First-principles data

1. WO3 (space group P21/c), F substituting for O (FO), Wyckoff site 4e at 0.04, 0.54, 0.28, growth conditions giving the lowest defect formation energy: r2SCAN with HSE06 band edges (remark: further charges may be stable) formation energy with Fermi level at valence band top (charge 0) 0.03 eV
2. BaSi2O2N2 (space group Pbcn), S substituting for N (SN), under the most favorable growth conditions for the defect: r2SCAN with HSE06 band edges formation energy with Fermi level at valence band top (charge +1) 0.85 eV
3. Zn3BeSe4 (space group P-43m), Zn interstitial (Zn_i), under the most favorable growth conditions for the defect: r2SCAN with HSE06 band edges formation energy with Fermi level at valence band top (charge +2) -0.87 eV, formation energy with Fermi level at valence band top (charge +1) 1.44 eV, formation energy with Fermi level at valence band top (charge 0) 3.35 eV
4. double perovskite Ba2InNbO6, Ti substituting for Nb (TiNb), under the most favorable growth conditions for the defect: r2SCAN with HSE06 band edges (remark: further charges may be stable) formation energy with Fermi level at valence band top (charge 0) 0.97 eV, formation energy with Fermi level at valence band top (charge -1) 1.91 eV
5. CsSbF6 (space group R-3), Si substituting for Sb (SiSb), under the most favorable growth conditions for the defect: r2SCAN with HSE06 band edges formation energy with Fermi level at valence band top (charge 0) 0.08 eV, formation energy with Fermi level at valence band top (charge -1) 4.73 eV
6. Ba2BiSbO6 (space group R-3), interstitial H, in the growth that favours it most: r2SCAN with HSE06 band edges formation energy with Fermi level at valence band top (charge +1) -0.41 eV
7. Mg2GaPN4 (space group Pmn21), Ga interstitial (Ga_i), under the most favorable growth conditions for the defect: r2SCAN with HSE06 band edges formation energy with Fermi level at valence band top (charge +3) -0.55 eV, formation energy with Fermi level at valence band top (charge +2) 2.17 eV
8. Zr3N4 (space group Pnma), interstitial Zr, in equilibrium with the phases into which the crystal would decompose: r2SCAN with HSE06 band edges formation energy with Fermi level at valence band top (charge +4) -0.57 eV
9. As2TeSe2 (space group C2/m), Sn on As's site, site 4i at 0.12 0 0.43, in the growth that favours it most: r2SCAN+rVV10 with HSE06 band edges formation energy with Fermi level at valence band top (charge -1) 1.03 eV
10. weberite-type Y3TaO7 (space group C2221), W substituting for Ta (WTa), under the most favorable growth conditions for the defect: r2SCAN with HSE06 band edges (remark: further charges may be stable) formation energy with Fermi level at valence band top (charge +1) -2.87 eV, formation energy with Fermi level at valence band top (charge 0) 0.64 eV, formation energy with Fermi level at valence band top (charge -1) 4.81 eV, formation energy with Fermi level at valence band top (charge -2) 8.85 eV, formation energy with Fermi level at valence band top (charge -3) 13.18 eV
11. orthorhombic BiVO4, Si substituting for vanadium (Si_V), under the most favorable growth conditions for the defect: r2SCAN with HSE06 band edges formation energy with Fermi level at valence band top (charge +2) 0.77 eV, formation energy with Fermi level at valence band top (charge -1) 2.55 eV
12. Na4AgF5 (space group Immm), Ca substituting for Na (CaNa), Wyckoff position 4i (0, 0, 0.2), at the chemical potential limit that most favours the defect: r2SCAN with HSE06 band edges (remark: further charges may be stable) formation energy with Fermi level at valence band top (charge +1) 0.26 eV
13. CaCu2O4 (space group I41/a), Gd substituting for Ca (GdCa), reservoirs: phases into which the host would decompose: r2SCAN with HSE06 band edges (remark: further charges may be stable) formation energy with Fermi level at valence band top (charge +1) -1.87 eV
14. BaSiN2 (space group Cmce), S on N's site, site 8f at 0 0.1 0.42, in the growth that favours it most: r2SCAN with HSE06 band edges (remark: further charges may be stable) formation energy with Fermi level at valence band top (charge +1) 0.89 eV
15. ordered Hg0.25Cd0.75Te (space group P-43m), Gd substituting for Hg (GdHg), under the most favorable growth conditions for the defect: r2SCAN+rVV10 with HSE06 band edges (remark: further charges may be stable) formation energy with Fermi level at valence band top (charge +1) 0.63 eV, formation energy with Fermi level at valence band top (charge 0) 1.74 eV
16. Lu2ZrO5 (space group Cmcm), Nb on Zr's site, in the growth that favours it most: r2SCAN with HSE06 band edges formation energy with Fermi level at valence band top (charge +1) -3.48 eV, formation energy with Fermi level at valence band top (charge 0) 0.74 eV, formation energy with Fermi level at valence band top (charge -1) 5.72 eV, formation energy with Fermi level at valence band top (charge -2) 11.34 eV, formation energy with Fermi level at valence band top (charge -3) 17.04 eV
17. BaAgScSe3 (space group P21/m), Mn substituting for Sc (MnSc), under the most favorable growth conditions for the defect: r2SCAN+rVV10 with HSE06 band edges formation energy with Fermi level at valence band top (charge +2) 1.17 eV, formation energy with Fermi level at valence band top (charge +1) 0.68 eV, formation energy with Fermi level at valence band top (charge 0) 0.61 eV, formation energy with Fermi level at valence band top (charge -1) 0.90 eV
18. γ-Mg2SiO4, O vacancy (VO), under the most favorable growth conditions for the defect: r2SCAN with HSE06 band edges formation energy with Fermi level at valence band top (charge +2) -4.38 eV, formation energy with Fermi level at valence band top (charge +1) -1.39 eV, formation energy with Fermi level at valence band top (charge 0) 2.18 eV, formation energy with Fermi level at valence band top (charge -1) 9.00 eV
19. CuNbO3 (space group C2/m), Cl substituting for O (ClO), Wyckoff position 4i (0.32, 0, 0.98), at the chemical potential limit that most favours the defect: r2SCAN with HSE06 band edges (remark: further charges may be stable) formation energy with Fermi level at valence band top (charge +1) -0.10 eV, formation energy with Fermi level at valence band top (charge 0) 1.68 eV
20. Sr2MgUO6 (space group P21/c), Mg vacancy (VMg), under the most favorable growth conditions for the defect: r2SCAN with HSE06 band edges (remark: further charges may be stable) formation energy with Fermi level at valence band top (charge +4) 3.13 eV
21. La3AgO6 (space group P2/m), Hf substituting for La (HfLa), Wyckoff site 2n, x = 0.39, y = 0.5, z = 0.23, at equilibrium with the competing phases the compound would decompose into: r2SCAN with HSE06 band edges (remark: further charges may be stable) formation energy with Fermi level at valence band top (charge +1) -0.07 eV
22. rutile SnO2 (space group P42/mnm), Sn interstitial (Sn_i), under the most favorable growth conditions for the defect: r2SCAN with HSE06 band edges (remark: further charges may be stable) formation energy with Fermi level at valence band top (charge +2) 0.15 eV
23. BaGa2Ge2O8 (space group P21/c), Sb substituting for Ge (SbGe), Wyckoff site 4e at 0.44, 0.7, 0.07, growth conditions giving the lowest defect formation energy: r2SCAN with HSE06 band edges formation energy with Fermi level at valence band top (charge +1) -1.83 eV, formation energy with Fermi level at valence band top (charge 0) 1.82 eV, formation energy with Fermi level at valence band top (charge -1) 5.49 eV
24. CsSm(CO3)2 (space group C2/c), Tm on Sm's site, in the growth that favours it most: r2SCAN with HSE06 band edges formation energy with Fermi level at valence band top (charge 0) 0.18 eV
25. KNaSmTaO5 (space group P4/nmm), Na antisite on the K site (NaK), under the most favorable growth conditions for the defect: r2SCAN with HSE06 band edges formation energy with Fermi level at valence band top (charge +1) -0.41 eV, formation energy with Fermi level at valence band top (charge 0) 0.59 eV
26. LaGeBO5 (space group P31), Ge on B's site, in the growth that favours it most: r2SCAN with HSE06 band edges (remark: further charges may be stable) formation energy with Fermi level at valence band top (charge +1) -2.28 eV
27. ZnGa2O4 (space group Imma), interstitial Zn, in the growth that favours it most: r2SCAN with HSE06 band edges (remark: further charges may be stable) formation energy with Fermi level at valence band top (charge +2) -2.06 eV, formation energy with Fermi level at valence band top (charge +1) 1.19 eV
28. Ba3ZnPtO6 (space group R-3c), La substituting for Ba (LaBa), under the most favorable growth conditions for the defect: r2SCAN with HSE06 band edges (remark: further charges may be stable) formation energy with Fermi level at valence band top (charge +1) -0.94 eV
29. Tb3ONSe2 (space group C2/m), C substituting for O (CO), under the most favorable growth conditions for the defect: r2SCAN with HSE06 band edges (remark: further charges may be stable) formation energy with Fermi level at valence band top (charge +4) -2.29 eV, formation energy with Fermi level at valence band top (charge +3) -0.63 eV
30. DyOF (space group R-3m), F vacancy, in the growth that favours it most: r2SCAN with HSE06 band edges (remark: further charges may be stable) formation energy with Fermi level at valence band top (charge 0) 0.61 eV
31. CdZn3O4 (space group Pmn21), F on O's site, site 2a at 0 0.8 0.13, in the growth that favours it most: r2SCAN with HSE06 band edges (remark: further charges may be stable) formation energy with Fermi level at valence band top (charge 0) 0.35 eV
32. BaHfN2 (space group P4/nmm), Nb substituting for Hf (NbHf), under the most favorable growth conditions for the defect: r2SCAN with HSE06 band edges (remark: further charges may be stable) formation energy with Fermi level at valence band top (charge +1) -1.65 eV, formation energy with Fermi level at valence band top (charge 0) 0.51 eV, formation energy with Fermi level at valence band top (charge -1) 3.28 eV